Calculated properties

We ran r²SCAN with HSE06 band edges on ZrIr3 on InP(001) (remark: this method failed its lab check) and found that its barrier height Φ<sub>Bn</sub> is 0.30 eV and its barrier height Φ<sub>Bp</sub> is 1.03 eV. When amorphous Sc<sub>2</sub>O<sub>3</sub> on InAs is calculated with r²SCAN with hybrid band edges (remark: a learned potential made the glass; this method failed its lab check), the conduction band discontinuity ΔE<sub>c</sub> (positive if higher in Sc<sub>2</sub>O<sub>3</sub>) is 3.276 eV and the valence band discontinuity ΔE<sub>v</sub> (positive if higher in InAs) is 2.265 eV.